{"formula": "AlNi", "sg": "R-3m, #166", "case": "neutral Al vacancy defect (Vac(Al)), +1.6% biaxial strain in the (0001) plane (cubic {111}), 32-atom supercell, Al-rich conditions", "xc": "DFT (LDA)", "remark": "doubtful: it includes the strain energy of another functional's geometry", "formation energy [eV]": 2.50}
{"formula": "Al", "sg": "Fm-3m", "case": "(001) surface, 10.0 Å film", "xc": "DFT (PBE)", "remark": "doubtful", "density of states within about 0.2 eV of the Fermi level [states/eV per atom]": 0.443}
{"formula": "In2Hg(100) surface", "sg": "I4/mmm, #139", "case": "film 8.6 angstroms in thickness", "xc": "DFT (PBE)", "density of states within about 0.2 eV of the Fermi level [states/eV per atom]": 0.424}
{"formula": "CdMg3(0001) surface", "sg": "P63/mmc, #194", "case": "film 7.6 angstroms in thickness", "xc": "DFT (PBE)", "work function [eV]": 3.88}
{"formula": "HfTe2", "sg": "P-3m1, #164", "case": "2D slab, N = 2 layers", "xc": "DFT (LDA)", "work function [eV]": 5.04}
{"formula": "BiBr3", "sg": "C2/m, #12", "case": "Si substitutional on Bi (Si(Bi)), substituted fraction x = 1/8", "xc": "r2SCAN+D3(BJ)", "net spin moment of the cell [μB]": 0.999, "largest spin moment on one atom [μB]": 0.281}
{"formula": "LuSi2NbO8", "sg": "I-4m2, #119", "xc": "MACE-MPA-0 (machine-learned potential)", "volume [Å³ per atom]": 11.2}
{"formula": "Sc2InN3", "sg": "P-3m1", "case": "Mg substituting for In, under +3% of biaxial strain in the (0001) plane ({111} on the underlying cubic axes), 1 in 4", "xc": "DFT (LDA)", "substitution energy [eV]": -1.11}
{"formula": "B2 AlCo(110) surface", "case": "film 8.0 angstroms in thickness", "xc": "DFT (r2SCAN)", "surface energy [J/m²]": 2.47}
{"formula": "In3PSbAs", "sg": "Pmm2", "xc": "SevenNet-l3i5 (machine-learned potential)", "formation energy [eV per atom]": -0.19}
{"formula": "Mo2Re2S5Se3", "sg": "Pm, #6", "xc": "r2SCAN+rVV10", "density of states within about 0.4 eV of the Fermi level [states/eV per atom]": 0.401}
{"formula": "NiO(001) surface", "sg": "Fm-3m, #225", "case": "film 8.4 angstroms in thickness", "xc": "RPBE", "remark": "not the ground state; doubtful: it includes the strain energy of another functional's geometry", "surface energy [J/m²]": 0.52}